## Na6O4 (P-1, triclinic)
r2SCAN+rVV10 results
crystallographic density D_x: 2.48 g/cm^3
cohesive energy: 3.11 eV atom⁻¹

## Sr(PF6)F (P21/m)
DFT (r2SCAN) results
magnetic moment: 0.00 μB per atom

## La2PbS4 (P-4, tetragonal)
r2SCAN+rVV10 results
static ε_r: 45.5

## ZnAgTb2 (P4/mmm, tetragonal)
DFT (r2SCAN) results
crystallographic density D_x: 8.81 g/cm^3
formation energy ΔE_cp relative to the most competing phases: 0 meV/atom
Fermi-level density of states: 0.73 per eV per atom

## AuKTe (Cmcm, orthorhombic)
r2SCAN+rVV10 results
formation energy per atom: -0.69 eV atom⁻¹

## Ta3Li4Na5S12 (P2/c, monoclinic)
hybrid DFT (HSE06) results
magnetic moment: 0.00 μB per atom

## TiCu4S4 (I-42m, tetragonal)
DFT (r2SCAN) results
electronic contribution to the dielectric constant from r2SCAN: 9.14

## SrBa2I6 (I4/mmm, tetragonal)
r2SCAN+rVV10, harmonic results
lowest Γ-point optical phonon frequency (r2SCAN, negative if imaginary): 25 cm⁻¹
r2SCAN wavenumber of the highest optical mode at Γ excluding the non-analytical term: 118 cm⁻¹
lowest r2SCAN vibrational frequency among modes that double the unit cell (negative for an imaginary mode): 6 cm⁻¹
most negative vibrational frequency with the r2SCAN meta-GGA (0 if all frequencies are real): 0 cm⁻¹
highest frequency in the r²SCAN phonon dispersion: 127 cm⁻¹
⟨ω_ph⟩ (r2SCAN): 69 cm⁻¹

## WNbK3O7 (Cmc21, orthorhombic)
at 0 K, r2SCAN+rVV10 results
maximum r_ij^S: 35.87 pm/V
maximum clamped electro-optic figure of merit n³r: 312.4 pm/V
clamped (n³r/ε)_max with ε along the field: 12.81 pm/V

## WVKO6 (Cm, monoclinic)
r2SCAN+rVV10 results
crystallographic density D_x: 4.80 g/cm^3
formation energy ΔE_cp relative to the most competing phases: 25 meV/atom
cohesive energy: 5.93 eV atom⁻¹

## InCl3O6 (R32, rhombohedral)
DFT (r2SCAN) results
atomic volume: 20.0 Å3/atom

## Re5C2 (P-3m1, trigonal), treated as non-magnetic
DFT (r2SCAN) results
atomic volume: 12.1 Å3/atom

## VTlO2F2 (P21, monoclinic)
hybrid DFT (HSE06) results
computed E_gap: 2.61 eV

## Cu2CdSiS4 (Pmn21)
r2SCAN+rVV10 results
static ε_r: 9.1

## SnHgCl3 (C2/m, monoclinic)
r2SCAN+rVV10 results
formation energy per atom: -1.00 eV atom⁻¹

## NbNaO3 (R3c, rhombohedral)
DFT (r2SCAN) results
static ε_r: 39.9
lab value: NbNaO3 (perovskite, Pbcm): static permittivity 350

## LuBr3 (R-3, rhombohedral)
HSE06+D3 results
computed lowest direct bandgap: 5.39 eV
crystallographic density D_x: 5.42 g/cm^3
formation energy ΔE_cp relative to the most competing phases: -378 meV/atom
lab value: density 5.17 g/cm³ (given as specific gravity)

## ScSiAsSe2 (Pmn21), temperature: 300
Boltzmann equation in PET-OMAD (on a structure that the potential relaxed and DFT didn't) results
average phonon thermal conductivity at 300 K from Boltzmann transport with an ML potential: 5.90 W m⁻¹ K⁻¹
lattice thermal conductivity along the most conductive direction at 300 K from the Boltzmann transport equation with a machine-learned potential: 9.20 W m⁻¹ K⁻¹
min. principal κ_L (300 K, BTE, MLIP): 2.50 W m⁻¹ K⁻¹
κ_L,max/κ_L,min at 300 K (MLIP, BTE): 3.65
mean lattice contribution to the thermal conductivity at 300 K with all elements monoisotopic (Boltzmann equation, machine-learnt potential): 6.10 W m⁻¹ K⁻¹
MLIP-BTE average phonon linewidth normalized by frequency at 300 K: 1.1 %

## IrF4 (Fdd2, orthorhombic)
optB86b-vdW results
maximum local magnetic moment: 0.44 Bohr magnetons
J_s: 0.18 T
absolute DOS spin polarization at E_F: 100 %
energetic preference for ferromagnetism over the lowest-lying alternative ordering: 17 meV per magnetic atom

## NaAgF2 (Pmmn)
DFT (r2SCAN) results
lowest optical phonon frequency: 49 cm⁻¹
lowest polar phonon frequency: 86 cm⁻¹
spectral width with ε′ < 0 between 30 and 330 cm⁻¹: 74 cm⁻¹

## CaY4Si3 (P-31m)
DFT (r2SCAN) results
computed E_gap: 0.00 eV

## GaCl (Cmcm, orthorhombic)
r2SCAN+rVV10 results
formation energy per atom: -0.79 eV atom⁻¹

## ScHgRbSe3 (C2/m, monoclinic)
r2SCAN+rVV10 results
crystallographic density D_x: 5.11 g/cm^3
formation energy ΔE_cp relative to the most competing phases: 84 meV/atom
cohesive energy: 3.56 eV atom⁻¹

## KPHF5 (P4/nmm, tetragonal), gap: G0W0
the Bethe-Salpeter equation (on r2SCAN's bands) results
Bethe-Salpeter binding energy E_b of the first singlet exciton: 2.608 eV
E(first bright exciton) − E(S_1): 40 meV
splitting between the lowest singlet and the first non-dark singlet: 40 meV
total oscillator strength of the lowest bright exciton: 2.09 per nm³
oscillator strength of the first bright exciton along its strongest polarization direction: 6.3 per nm³
energy of the lowest singlet exciton relative to the lowest triplet: 1078.7 meV

## LiCdGaF6 (P-31c)
DFT (r2SCAN) results
magnetic moment: 0.00 μB per atom

## In4Ge5Se4Br2 (R-3m, rhombohedral)
DFT (r2SCAN) results
atomic volume: 28.8 Å3/atom

## BaI2 (Fm-3m, cubic)
DD-r2SCANH with spin-orbit coupling results
computed E_gap: 5.49 eV

## AlCuGe2As4 (I-4, tetragonal)
an optimally tuned hybrid (PBE-based, with a spin-orbit correction) results
computed E_g^dir − E_g (optimally tuned hybrid): 0.05 eV

## TcLiO2F4 (P-421m, tetragonal)
r2SCAN+rVV10 with independent particles and HSE06's gap, at 589 nm results
birefringence Δn at 589 nm for a photon energy below the direct gap: 0.036
n at 589 nm (for ħω < direct E_g): 1.98

## PdSrSi3 (I4mm, tetragonal)
phonons alone in r2SCAN, at 300 K results
electron λ_mfp (300 K, r2SCAN): 7.1 nm

## RhCsSeS (R3m, rhombohedral)
r2SCAN+rVV10 results
computed lowest direct bandgap: 1.35 eV

## BeHI (Pna21)
r2SCAN+rVV10 results
magnetic moment: 0.00 μB per atom